Calculated properties

| compound | symmetry | case | theory | remark | result | measured |
|---|---|---|---|---|---|---|
| MoCu2Au2 | P-3m1 | on the lattice of MoPd2Au2 | DFT (PBEsol) | - | density of electronic states g(E) within roughly 0.2 eV on either side of the Fermi level 0.556 states/eV per atom | - |
| Ir2Au | I4/mmm, no. 139 | - | HSE06 hybrid DFT | - | density of electronic states g(E) within roughly 0.2 eV on either side of the Fermi level 0.591 states/eV per atom; mean Fermi velocity ⟨vF⟩ 5.122 10⁵ m/s | - |
| K2SeS | P6_3mc, no. 186 | (0001)-plane biaxial strain: +1.5% | r2SCAN meta-GGA | - | strain energy 2.133 meV atom⁻¹; mean in-plane stress σ∥ (positive = tensile) 0.695 GPa | - |
| Pt2AuAl | P4/mmm | - | EAM (force field) | - | lowest zone-centre optic mode frequency (negative when imaginary) 79.29 cm^-1 | - |
| Zr6Si2P | P-62m, no. 189 | - | DFT-LDA | - | density of electronic states g(E) within roughly 0.2 eV on either side of the Fermi level 0.337 states/eV per atom | - |
| MoPt2-type WPt2 | - | - | BLYP | - | density of electronic states g(E) within roughly 0.2 eV on either side of the Fermi level 0.621 states/eV per atom; mean Fermi velocity ⟨vF⟩ 5.073 10⁵ m/s | - |
| YPtZnAl2 | I4mm, no. 107 | - | PET-MAD-S 1.6 (machine-learned potential) | - | cell volume per atom 18.4 Å³/atom | - |
| BaAlGaSn2 | I-4m2, no. 119 | lattice parameters set to BaMgGaSn2 values | HSE06 hybrid DFT | - | computed E_gap 0.00 eV | - |
| GaBP2 | R3m, no. 160 | +3% axial strain in the [1-100] direction | OFR2 | - | computed E_gap 0.46 eV | - |
| Sn2Se | P6_3/mmc, no. 194 | - | HSE06 hybrid DFT | without LO-TO splitting | ω_max(Γ) 141 cm^-1 | - |
| RuRh3 | I4/mmm, no. 139 | - | DFT (PBEsol) | - | ΘD (elastic) 541.3 K | Rh0.75Ru0.25 (alloy, Fm-3m): Debye temperature = 396.9 K (calorimetric, from 1.4 to 4.2 K data, low-temperature specific heat) |
| Mg3VO4 | Cmmm, no. 65 | - | HISS | not the ground state | magnetization M 0.38 Bohr magnetons per atom | - |
| TiPd5Si4 | P4/mmm, no. 123 | - | MACE-MPA-0 (machine-learned potential) | without LO-TO splitting | ω_max(Γ) 268 cm^-1 | - |
| Cu2Au2Ag | C2/c, no. 15 | +1.5% biaxial (001) strain at constant perpendicular cell length | r2SCAN+SOC | - | density of electronic states g(E) within roughly 0.2 eV on either side of the Fermi level 0.276 states/eV per atom | - |
| KTO | Pm-3m, no. 221 | applied [001]–[110] shear of +5.4% | r2SCAN meta-GGA | doubtful: two programs disagree under PBEsol | lowest zone-centre optic mode frequency (negative when imaginary) -74.08 cm^-1 | - |
| MoWGe4 | Cmmm | - | r2SCAN meta-GGA | - | a 4.696 Å; cell length b 8.184 Å; c lattice constant 4.698 Å; mass per unit volume 10.49 g/cm3; average nearest-neighbor distance 2.666 Å | - |
| Rh2Cu3 | I4/mmm | at 8 GPa | PBEsol+DMFT | - | highest long-lived on-site d-electron moment in the paramagnetic (PM) phase 0.241 μB; maximum instantaneous local moment of a d shell 1.219 μB; quasiparticle mass enhancement factor m*/mb 1.279 | - |
| Hf3VC2Si2 | P3m1, no. 156 | - | DFT-LDA | - | density of electronic states g(E) within roughly 0.2 eV on either side of the Fermi level 0.535 states/eV per atom; spin polarization near EF -0.34 %; largest local spin magnetic moment μ_spin 0.102 μB | - |
| Hg2Cd2SeTe3 | Fmm2, no. 42 | - | GW (G₀W₀@HSE06) | - | computed E_gap 0.64 eV | - |
| TiRuSi | Pnma, no. 62 | - | r2SCAN meta-GGA | - | ΘD (elastic) 481.1 K | - |
| CaMnSi2O6 | R-3, no. 148 | - | HSE06 hybrid DFT | - | enthalpy of formation -2.52 eV per atom | CaMnSi2O6 (clinopyroxene, C2/c): formation enthalpy = -2947.2 kJ/mol, or -3.0546 eV/atom (298 K) |
| NaPdO6Br | P312, no. 149 | - | DFT (PBEsol) | - | elastic stiffness constant C33 49.34 GPa; elastic stiffness constant C44 17.15 GPa; polycrystalline Poisson's ratio ν (Hill average) 0.274; longitudinal sound speed in the polycrystalline material 4.923 km/s; transverse elastic wave velocity in the polycrystal 2.747 km/s; ΘD (elastic) 393.1 K | - |
| Ca2NI | P6_3/mmc, no. 194 | 0.5 GPa | HISS+SOC | - | computed E_gap 3.70 eV | - |
| Y3CuSi2Al3 | P-62m, no. 189 | - | SCAN | - | density of electronic states g(E) within roughly 0.2 eV on either side of the Fermi level 0.450 states/eV per atom | - |